r2SCAN+rVV10 predicts that body-centered cubic Mo(111) on a tetragonal Ba₄Sb₂O(001) substrate (remark: this method failed a lab check: work of separation) has an interfacial work of separation of 1.32 J/m^2.